Calculated properties

* zinc-blende SiGe, Si-site Ta, an ordered alloy, charge 0, spin 1/2, about D2d symmetry, nucleus: Ge with 4 Si at 2.39 to 2.40 Å, 6.07 Å from the atom with the most spin, mean of 8 alike: r2SCAN on HSE06 geometries (remark: the isotropic part lacks core polarization) isotropic ⁷³Ge hyperfine coupling a -0.38 MHz, axial ⁷³Ge hyperfine coupling b (A∥ = a + 2b) -0.10 MHz
* α-In2Se3-type single layer of GaInSe2Te whose five atomic planes run Se, Ga, Te, In, Se from the bottom up, relaxed from a polar start, tetrahedral metal below and octahedral metal above: r2SCAN+rVV10 (remark: not checked against measurements; rough, as the gap is nearly or fully closed; another form is lower than the polar one) Ga-Se distance (Ga with 4 neighbors) 2.53 Å, Ga-Te distance (Ga with 4 neighbors) 2.54 Å, In-Se distance (In with 6 neighbors) 2.67 Å, In-Te distance (In with 6 neighbors) 3.00 Å
* zinc-blende GaAs [F-43m], Cr on Ga's site, charge -1, spin 2, about Cs symmetry, nucleus: As with 3 Ga at 2.41 to 2.43 Å and 1 Cr at 2.51 Å, 2.51 Å from the atom with the most spin: DD-PBE0 on HSE06 geometries (remark: the isotropic part lacks core polarization) isotropic ⁷⁵As hyperfine coupling a -12.3 MHz, axial ⁷⁵As hyperfine coupling b (A∥ = a + 2b) -2.76 MHz
* Si(110):H (1 H per top Si), etch step H2O2(g) → H2O (near the surface, with no covalent bond to it) + O (on the site's own Si and its neighbour Si), with the surface's Si-Si (the named bond) parted (the first reaction of H2O2 near the Si-Si chain bond of (*Si)(*SiH)2SiH), cell area 1.25 nm²: RPBE//r2SCAN+rVV10 (remark: not checked against measurements) adsorption energy before reaction (negative if bound) 0.08 eV, reaction energy (from the separated reactants to the product) -3.99 eV
* hydroxylated anatase TiO2(001), with 4.7 terminal OH per nm², surface Ti atom (bonded to 5 O, and to Br of the adsorbate; 1.6 Å below the adsorbate-free surface's top heavy atom; one of 4 alike) beside intact adsorbed HfBr4, coverage 0.78 per nm²: HSE06 ΔSCF on r2SCAN+rVV10 geometries (remark: its lab check passed, but had no case like this; the real surface's full reconstruction is left out; less sure, as electrons probably drifted into a level that the hole pulls down; less sure for a transition metal in a compound) core-level Ti 2p3/2 binding-energy shift (relative to the substrate's own line) -0.56 eV
* Ge(110):F (1 F per top Ge), etch step (*Ge)(*GeF)GeF2 + HCl(g) → (*Ge)GeClF2 + *GeHF (HCl breaking the Ge-Ge chain bond; once the site has reacted with 1 F2), cell area 1.36 nm²: r2SCAN+rVV10 length of the new Ge-Cl bond in the product 2.11 Å, length of the new Ge-H bond in the product 1.51 Å
* Al2O3/4H-SiC(0001) interface, Si atom (bonded to 4 C at 1.87 to 1.94 Å; 3.0 Å from the defect's centre; 3.4 Å into the 4H-SiC from the interface at the Si face (0001) of 4H-SiC) at interstitial H (charge +1; 4.6 Å into the 4H-SiC from the interface at the Si face (0001) of 4H-SiC) in a stack: HSE06 ΔSCF (remark: atoms' shifts narrowly missed their lab check; one small model of the interface; the frozen core made Si's shifts 12% too large in test molecules) core-level Si 2p binding-energy shift (relative to the same atom without the defect) 0.90 eV
* 3C-carborundum [F-43m], Mn interstitial, q = +1, n_def = 1 × 10²⁰ cm⁻³, no scattering by free carriers: PBEsol (partly with r2SCAN force constants) + T-matrix and Boltzmann transport (remark: the same calculation in r2SCAN missed its lab check on dopants that give free carriers; the defect's scattering is probably a little low; may not be converged in the phonon mesh) reduction of the lattice thermal conductivity at 300 K 50 %, added thermal resistivity at 300 K 2.1 m K/kW
* GaN in the P63mc structure containing 6.1×10²⁰ lead impurities per cubic centimeter on 1.39% of the gallium lattice positions, neutral dopants in a periodic supercell, undoped r2SCAN lattice parameters, without SOC: LAK on r2SCAN geometries (remark: not checked against measurements) shift of the valence band edge on doping (aligned at the host's cores) 0.000 eV, spectral weight kept by the valence band edge 98 %, share of the valence band edge on Pb 0.4 %, spin splitting of the valence band edge (minority minus majority) 0.019 eV
* (110) face of bare tantalum, ordered monolayer of the phosphonic acid C6H6F9O3P (R-PO(OH)2 → RPO3H* + ½ H2, R = 1H,1H,2H,2H-perfluorohexyl), 3.72 molecules/nm², 2 per cell: rev-vdW-DF2 (remark: this kind of calculation missed its lab check; such tilts were far too large) mean tilt of the tails from the surface normal 28.5 degrees
* cadmium(II) telluride [F-43m], Ag_i at the Te core of the interstitial Frank partial dislocation, b = 1/3⟨111⟩, line direction ⟨110⟩, stacking fault on (111), lowest-energy core structure found, one defect per 18.5 Å of dislocation line: r²SCAN (remark: not checked against measurements; includes the potential of a charged line, which depends on the cell) transition level above the bulk valence band (+1/0, at the core) 0.62 eV, transition level above the bulk valence band (0/-1, at the core) 0.82 eV
* amorphous indium gallium zinc oxide with an atomic ratio of In:Ga:Zn = 2:1:3, In atom (with a share of the trapped electrons; neighbours O at 2.09, 2.13, 2.30 and 2.39 Å; nearest metal Zn at 2.49 Å; 4.04 Å from the defect) at interstitial H (charge -1; as a hydroxyl; nearest metals In at 2.3 Å, In at 2.5 Å, Zn at 2.5 Å, Zn at 2.6 Å and Zn at 2.7 Å): HSE06 ΔSCF on r2SCAN geometries (remark: not checked against measurements; a learned potential made the glass; metals trap two of the electrons, and in HSE06 such forms are almost never as stable as charge +1; without the cell's charged background, about 0.2 eV higher per unit of positive charge) core-level In 3d binding-energy shift (relative to its element's mean in the defect-free film) -0.71 eV
* reaction Al(C2H5)2(dmap)* → Al(C2H5)(dmap)* + C2H5* on Al-terminated NiAl(100), dmap: 1-dimethylamino-2-propoxide: r2SCAN+rVV10//rev-vdW-DF2 (remark: the same calculation in rev-vdW-DF2 missed its lab check; no saddle was found on the path) energy of the proposed path's top above the adsorbed reactant 0.00 eV, energy of the proposed path's top relative to the gas-phase reactant -2.52 eV
* Zn substituting for Ni at the (011) twin boundary in MnP-type NiSi, substituting for Ni 2.7 Å from the boundary plane, one solute atom per 0.66 nm²: r²SCAN (remark: not checked against measurements) segregation energy from a substitutional site in bulk NiSi (negative if bound) -0.05 eV
* anion-substituted WZ AlN ([P] = 4.17% of anions), Al48P2N46 cell at zero stress, uniform ferroelectric switching through the h-BN-like structure: LDA (remark: the same calculation in r2SCAN+rVV10 missed its lab check; real films switch at far lower fields) intrinsic coercive field from the path's steepest slope (forward) 33.1 MV/cm, intrinsic coercive field from the path's steepest slope (backward) 33.1 MV/cm
* NH2 on AlN(10-10) with OH on all top Al sites and H on all top N sites, one per site, molecular adsorption, coverage 1.08 nm⁻²: ωB97M-V//r2SCAN+rVV10 (remark: not checked against measurements; the surface is metastable, as it has a lower form) adsorption energy (negative if bound) -0.39 eV
* elementary step SiHCl3* → SiCl3* + H* on the Si termination of TaSi2(10-12) at 17.7 nm⁻² Ta precoverage, supercell area of 1.53 nm²: harmonic transition-state theory on r2SCAN+rVV10//rev-vdW-DF2 (remark: the same calculation in rev-vdW-DF2 missed its lab check on clean surfaces' barriers; an adsorbed state may be short-lived; it may split as it lands; the layer has a lower arrangement that the search missed; the surface itself rearranges; the path may rise further; only an estimate, as no saddle converged; may be too fast, as any rise to the separated fragments isn't counted) log10 of the forward rate constant in s⁻¹ (200 °C) 9.7, log10 of the forward rate constant in s⁻¹ (300 °C) 10.1, log10 of the forward rate constant in s⁻¹ (400 °C) 10.4
* fluorinated m-HfO2(-111) at a coverage of 18.3 F atoms nm⁻², N atom (bonded to 2 C and Hf, and to Hf of the surface) of intact adsorbed Hf(NEtMe)4, coverage 0.76 × 10¹⁴ cm⁻²: r2SCAN+rVV10 (remark: the surface is metastable, as it has a lower form; a bond of the surface opens) bond length N-C 1.48 Å, bond length N-Hf 2.38 Å, bond length N-Hf (to the surface) 2.13 Å, height above the adsorbate-free surface's top heavy atom 2.0 Å
* clean (111) surface of Cu, reaction MoOCl4 → MoOCl3* + Cl* (dissociative adsorption), 0.88 nm² supercell: RPBE//r2SCAN+rVV10 (remark: r2SCAN+rVV10 missed its lab check on barriers; a higher saddle may lie on the way; the saddle covers only a later part of the step; the saddle covers only part of the step) reverse barrier 0.07 eV
* hydroxylated α-Al2O3(0001) with 15.3 bridging OH/nm², reaction Ru(chd)(CO)3 → Ru(chd)(CO)2* + CO (neutral ligand's displacement; chd = 1,3-cyclohexadiene), 1.37 nm² supercell: rev-vdW-DF2//r2SCAN+rVV10 (remark: not checked against measurements; a higher saddle may lie on the way; a lower path may exist; the path ends above the lowest product, and the step's own rise may be far lower; the saddle may be that of another motion) overall barrier (largest rise from any state to a later one, desorption included) 2.01 eV
* indium gallium oxide (amorphous, 1 In per 5 Ga), O atom (bonded to 1 In and 2 Ga; 3.43 Å from the defect) at interstitial H (charge -1; as H on metal; nearest metals Ga at 1.7 Å, Ga at 1.8 Å, Ga at 2.7 Å, Ga at 3.2 Å and Ga at 3.2 Å): r²SCAN (remark: not checked against measurements; a learned potential made the glass; usually not the lowest form at this charge; without the cell's charged background, about 0.2 eV higher per unit of positive charge; with the core hole its sign may differ) initial-state O 1s binding-energy shift (relative to its element's mean in the defect-free film) 0.72 eV, initial-state O 1s binding-energy shift (relative to the same atom without the defect) 0.04 eV
* reaction Mo((CH3)3CN)2Cl2* → Mo(CH3C(CH2)(CH3)N)((CH3)3CN)Cl2* + H* on Mo(110) precovered with 2.3 (CH3)3CN per nm², supercell area of 1.75 nm²: RPBE//rev-vdW-DF2 energy of the transition state relative to the gas-phase reactant 2.54 eV, energy of the transition state less that on the clean surface, both relative to the gas 4.00 eV
* monoclinic gallium sesquioxide, defect pair of Ga-site Ca and O-site Cl, charge +1, spin 1/2, on the O site with 3 Ga at a mean 1.91 Å and the Ga site with 6 O at a mean 2.00 Å, about C1 symmetry, nucleus: Ca with 5 O at 2.11 to 2.36 Å and 1 Cl at 2.55 Å, part of the defect, 2.36 Å from the atom with the most spin: r2SCAN on HSE06 geometries (remark: the isotropic part lacks core polarization) isotropic ⁴³Ca hyperfine coupling a 2.69 MHz, axial ⁴³Ca hyperfine coupling b (A∥ = a + 2b) -0.14 MHz
* bare W(110), band of the Mo-O stretch of O bonded to Mo and W (mixed with the W-O stretch of O bonded to Mo and W; one mode per cell) at the reacting site after the step MoO2Cl2 → MoO2Cl* + Cl*, 1.1 nm² cell: PBEsol (remark: such values missed their lab check in r2SCAN+rVV10; the product may have lower forms) harmonic wavenumber 646 cm-1